cubic RuNiAl2 (Fm-3m, no. 225) by DFT-LDA -> electronic density of states near the Fermi level (within about 0.2 eV) 0.389 states/eV per atom, Fermi-surface average of v_F 4.633 10⁵ m/s
beta-Sn, biaxially strained by +2.4% in the (001) plane, cell otherwise fixed by WC (remark: doubtful) -> E_strain 11.94 meV atom⁻¹